Simulation summary

N on O's site in amorphous InGaZnO4 of low density (5.24 g/cm³), at an O site originally bonded to Ga at 1.83 Å, Zn at 1.98 Å, In at 2.05 Å | r2SCAN (remark: a learned potential made the glass; not checked against measurements, and a related check on crystals missed; one site in one model) | O-vacancy filling reaction energy vs. ½N2 (q_empty = 0, q_filled = -1, EF at CBM, favorable below zero) 0.81 eV | O-vacancy filling reaction energy vs. ½N2 (q_empty = +2, q_filled = -1, EF at CBM, favorable below zero) 0.23 eV